Computed values

According to DD-PBE0 on r2SCAN geometries, an extra Ir atom in amorphous GeS2 (charge -1, Fermi level at mid-gap, mean over cells' lowest sites) (remark: not checked against measurements; a learned potential made the glass; the guest binds to a flaw of the glass in some cells) has a solution energy relative to an isolated Ir atom of -6.85 eV.
At the PBEsol on HSE06 geometries level, a Cu substitutional on Zn complexed with a Li substitutional on Zn in wurtzite ZnO [P6₃mc] (charge -1, spin 1/2, about Cs symmetry, nucleus: Zn with 4 O at 1.95 to 1.98 Å, 3.25 Å from the atom with the most spin) shows a quadrupole coupling constant of ⁶⁷Zn of -1.10 MHz and a N↑ − N↓ in the atom's Voronoi cell of 0.004 electrons.
At the G0W0@ωB97X-D3(BJ)//ωB97X-D3(BJ) level, gaseous InMe(vinyl) (name: methyl(vinyl)indium) (remark: not checked against measurements) shows a binding energy of the occupied level numbered 13 from the HOMO, degenerate sets counted once of 23.7 eV, a binding energy of the occupied level numbered 14 from the HOMO, degenerate sets counted once of 24.1 eV and a binding energy of the occupied level numbered 15 from the HOMO, degenerate sets counted once of 24.2 eV.
According to r2SCAN-D4//ωB97X-D3(BJ), the gas-phase ligand exchange Ni(CH2CHCH2)Cp + SiCl(CH3)3 → NiCpCl + Si(CH2CHCH2)(CH3)3 (remark: not checked against measurements) has a 298 K activation enthalpy for the triplet channel measured from the separated-reactant asymptote of 159.3 kJ/mol.
According to rev-vdW-DF2, the band of the antisymmetric deformation of GeH3 bonded to Ge (4 modes per cell) at the reacting site after the step Ge2H6(g) → GeH3* + GeH3* (at the two atoms of one dimer (bare Ge and bare Ge)) on H/Ge(001)-(2×1) (fully covered apart from the reacting sites) (2.6 nm² supercell) (remark: not checked against measurements; the product may have lower forms) has an infrared band strength per cell for out-of-plane polarisation of 3.2 km/mol.
At the r2SCAN+rVV10 level, a Ti atom (in C4H12O4Ti; bonded to 4 O, and to Cl of the surface) of reacted Ti(OMe)4 (turned into C4H12ClO4Ti (with Cl from the slab, on Si)) on Si(100)-(2×1), with one Cl on each dimer atom (coverage 0.85 per nm²) (remark: other products may be lower) shows a minimum bond distance r_min(Ti–O) of 1.77 Å, a distance from Ti to its farthest bonded O neighbor of 2.29 Å, an adsorbate–substrate bond distance d(Ti–Cl) of 2.37 Å and a perpendicular height above the outermost heavy atom of the adsorbate-free substrate of 1.2 Å.
At the r²SCAN level, an O atom (bonded to 1 In and 3 Zn; 2.92 Å from the defect) at an O vacancy (charge +2; the missing O was bonded to 1 In and 3 Zn; nearest metals Zn at 2.1 Å, Zn at 2.1 Å, In at 2.5 Å, Zn at 2.8 Å and In at 3.3 Å) in a-In-Zn-O (cation ratio In:Zn = 1:3) (remark: not checked against measurements; a learned potential made the glass; without the cell's charged background, about 0.2 eV higher per unit of positive charge; with the core hole its sign may differ) shows an initial-state oxygen 1s core-electron binding energy minus its mean value in the film without defects of 0.09 eV and an initial-state contribution to the O 1s binding energy shift, referenced to the same atom with no defect present of -0.14 eV.
At the TASK on r2SCAN geometries level, MgZnO2 (Pmc21) with Si on 6.25% of the Mg sites (1.3×10²¹ cm⁻³) (ordered alloy, periodic array of neutral dopants, at the undoped r2SCAN lattice, no spin-orbit coupling) (remark: the same calculation in HSE06 missed its lab check) shows a shift of the absorption onset to higher energy on filling the rigid bands of the undoped host with as many electrons of 1.508 eV, an optical effective mass of the undoped host in the rigid-band approximation at the same electron concentration of 0.599 m_e and an unscreened plasma energy Ep for an equal density of conduction electrons in the frozen band structure of the undoped crystal of 2.47 eV.
At the r2SCAN on HSE06 geometries level, Ca on Ga's site next to Hf on Ga's site in β-Ga2O3 [C2/m] (charge +1, spin 1/2, on the Ga site with 6 O at a mean 2.00 Å and the Ga site with 6 O at a mean 2.00 Å, about C1 symmetry, nucleus: Ga with 4 O at 1.80 to 1.91 Å, 1.91 Å from the atom with the most spin) (remark: the isotropic part lacks core polarization; in a test radical the isotropic part was over 25% off the all-electron value) shows a Fermi contact term for ⁶⁹Ga of -73.8 MHz and an axial hyperfine coupling constant b of ⁶⁹Ga (with A∥ = a + 2b) of 1.45 MHz.
According to PBEsol ΔSCF on HSE06 geometries, a Hf atom (bonded to 7 O at 2.02 to 2.36 Å; 1.7 Å from the defect's centre; 0.6 Å into the amorphous HfO2 from the interface) at an O vacancy (charge +2; 0.5 Å into the amorphous HfO2 from the interface) in a stack of amorphous HfO₂/amorphous Al₂O₃ heterostructure (remark: atoms' shifts narrowly missed their lab check; one small model of the interface; includes a wider rearrangement of the stack; atoms move off their sites; the frozen core made Hf's shifts 21% too large in test molecules) has a Hf 4f chemical shift relative to the same atom in the absence of the defect of 0.13 eV, an initial-state contribution to the Hf 4f core-level shift relative to the same atom without the defect of 0.13 eV and a screening part of the defect-induced Hf 4f core-level shift (same atom, with vs. without the defect) of 0.00 eV.
According to DD-PBE0 on HSE06 geometries, a Nb substitutional on Hf complexed with a N interstitial defect in baddeleyite-type HfO₂ (charge -1, spin 1/2, about C1 symmetry, nucleus: Hf with 7 O at 2.03 to 2.86 Å and 1 N at 2.18 Å, 3.53 Å from the atom with the most spin) (remark: this charge is never the stable one) has a N↑ − N↓ in the atom's Voronoi cell of 0.008 electrons.
At the r2SCAN-D4//ωB97X-D3(BJ) level, the gas-phase dissociative ionization e⁻ + SbCl2(OSiMe3) → SbCl2⁺ + OSiMe3 + 2 e⁻ (remark: not checked against measurements) shows a thermochemical threshold Eth(0 K) of 12.01 eV.